1. Cu (space group Fm-3m), (001) surface, 10.7 Å film: DFT (LDA) work function 4.8 eV; vs observed: work function 4.59 eV (fcc, single crystal, (001) face)
2. TiNbC$_{2}$ (space group P4/mmm, tetragonal), neutral V$_{C}$ (next to 4 Nb and 2 Ti), 32-atom cell: vdW-DF2 density of states within about 0.4 eV of the Fermi level 0.296 states/eV per atom
3. Cs2CuNbSe4 (space group Fddd), (100) surface, 7.1 Å film: DFT-PBEsol work function 3.7 eV
4. Sc$_{3}$AlO$_{6}$ (space group R3, rhombohedral), neutral F$_{i}$, 40-atom cell: DFT-PBEsol net spin moment of the cell 1 μB, largest spin moment on one atom 0.138 μB
5. HfPt$_{2}$Se$_{2}$S$_{3}$Te (space group Cm, monoclinic): PBE+D3(BJ) energy of mixing from HfPt2Se5Te and HfPt2S5Te in the Cm structure -6.848 meV/atom
6. Mg$_{2}$Zn$_{2}$Br$_{7}$Cl, two-dimensional structure: PBEsol+D3(BJ) electron affinity 3.2 eV
7. magnesium metagermanate (MgGeO$_{3}$) (space group C2/m, monoclinic), neutral Ge$_{Mg}$, 30-atom cell, from the pure elements: DFT-PBE formation energy 4.8 eV
8. Pb6S5Se (space group C2/m), (100) surface, 12.8 Å film: DFT-PBE surface energy 0.3 J/m2
9. ordered WS$_{1.5}$Se$_{0.5}$ (space group Pmn2$_{1}$, orthorhombic), two-dimensional structure, 3 layers: PBE+rVV10L (remark: doubtful) ionization energy 5.5 eV
10. ScSbSe2Te (space group R3m): AM05 (remark: doubtful: the gap is so narrow that the bands may be inverted) mean electron effective mass 0.72 m_e
11. ordered NiGe$_{0.5}$Si$_{0.5}$ (space group Pmm2, orthorhombic): DFT-PBE density of states within about 0.2 eV of the Fermi level 0.318 states/eV per atom, mean Fermi velocity 5.745 10⁵ m/s
12. Ba$_{4}$Mg$_{2}$P$_{3}$Cl$_{3}$ (space group C2/m, monoclinic): HSE06@PBE calculated band gap 0.7 eV
13. zinc silicon nitride (ZnSiN$_{2}$) (space group R3m, rhombohedral), (11$\bar{2}$0) facet, 4.6 Å film: HSE06@PBE ionization energy 6.6 eV
14. ordered Ta$_{0.5}$Nb$_{0.5}$C (11$\bar{2}$0) surface (space group R$\bar{3}$m, rhombohedral), 6.3 Å film: DFT-PBEsol work function 4.2 eV
15. LiOsO3 (space group R-3c): DFT-r2SCAN formation energy -1.5 eV/atom
16. GeSiN$_{2}$O (space group Cc, monoclinic): DFT-PBEsol volume 13 Å³/atom
17. L12 Ni$_{3}$Fe: DFT-PBE formation energy -0.1 eV/atom
18. Ta$_{3}$Mo$_{3}$N$_{4}$ (110) surface (space group P4mm, tetragonal), 4.3 Å film: DFT-PBE surface energy 1.9 J/m2
19. Mg$_{2}$PdAg (space group Cmmm, orthorhombic), Cd$_{Ag}$, under +1.2% of biaxial strain in the (110) plane, 1 in 8: DFT-PBE lattice constant a 4.556 Å, lattice constant b 4.627 Å, lattice constant c 6.722 Å, mean distance from the doped site to its 14 nearest neighbours 3.096 Å, change in volume per atom 0.388 %
20. BiSb3Se2Te2S2 (space group Cm): PBE+D3(BJ) density 6.217 g/cm³, mean distance to the nearest neighbour 2.809 Å, lattice constant a 19.69 Å, lattice constant b 4.082 Å, lattice constant c 7.024 Å, β of the conventional cell 95.76 °
21. SrCaTi2O6 (space group I-42m), (100) surface, 8.2 Å film: DFT-r2SCAN ionization energy 6.4 eV
22. t-zirconium oxide (100) surface, 9.0 Å film: revPBE (remark: doubtful: it includes the strain energy of another functional's geometry) surface energy 1.1 J/m2; vs observed: ZrO2 (tetragonal, P42/nmc): mean surface energy 0.9 J/m² (nanostructure, surface enthalpy, nanocrystalline samples, area from XRD crystallite size, oxide melt solution calorimetry)
23. FePtNi$_{2}$ (110) surface (space group Pmmm, orthorhombic), 6.2 Å film: vdW-DF-cx work function 5.1 eV
24. ordered Sc$_{0.8}$In$_{0.2}$N (space group I4/mmm, tetragonal): DFT-PBE (remark: without LO-TO splitting) highest zone-center phonon frequency 616 cm-1